formula; space group; method; average DOS within approximately ±0.2 eV of the Fermi level [states/eV per atom]
GaNbZr; I4/mmm; HSE12s; 0.724